DFT results

Crystal; System; Method; Remark; Transition level above valence band of In0.5Ga0.5As (0/-1) [eV]; Transition level above valence band of In0.5Ga0.5As (0/-2) [eV]; Transition level above valence band of In0.5Ga0.5As (-1/-2) [eV]
C on As's site with added H near the interface of Al2O3 on As-terminated In0.5Ga0.5As(001); 3.8 Å deep in In0.5Ga0.5As, interface 1, top As-terminated In0.5Ga0.5As(001)/Al2O3 interface; r2SCAN meta-GGA; "one site in one model; one charge is only metastable; the same calculation in HSE06 missed its lab check"; 0.87; 0.78; 0.69